Computed values

compound, space group, theory, DOS within ~0.4 eV of E_F [states/eV per atom]
Ag7 Ni1, No. 69, HSE06, 0.275